DFT results

Task: estimate the DFT-PBEsol result for monoclinic ScPb₂BiO₆ (P2₁/c, monoclinic).
Answer: lowest optical phonon at the zone centre (negative if imaginary) 31.25 cm⁻¹

Task: estimate the EAM (force field) result for rhombohedral AgCu₃ (R3̄m, rhombohedral).
Answer: lowest optical phonon at the zone centre (negative if imaginary) 36.87 cm⁻¹

Task: estimate the MACE-MPA-0 (machine-learned potential) result for orthorhombic Ni₄Al (Imma, orthorhombic).
Answer: lowest optical phonon at the zone centre (negative if imaginary) -39.40 cm⁻¹

Task: estimate the DFT-PBEsol result for tetragonal Zr₄TiIn₃ (I4/mmm, tetragonal).
Answer: lowest optical phonon at the zone centre (negative if imaginary) 92.92 cm⁻¹

Q: What does DFT-PBEsol give for rhombohedral Ta₇Ni₆ (R3̄m, rhombohedral)?
A: The lowest optical phonon at the zone centre (negative if imaginary) is 71.99 cm⁻¹.

Task: estimate the DFT-PBEsol result for tetragonal Mo₅Pt₄ (I4/mmm, tetragonal).
Answer: lowest optical phonon at the zone centre (negative if imaginary) 103.0 cm⁻¹

Q: What does DFT-PBEsol give for cubic W₃Cr (Fm3̄m, cubic)?
A: The lowest optical phonon at the zone centre (negative if imaginary) is 175.7 cm⁻¹.

Q: What does DFT-PBEsol give for tetragonal Mg₂ScCu (I4/mmm, tetragonal)?
A: The lowest optical phonon at the zone centre (negative if imaginary) is 70.70 cm⁻¹.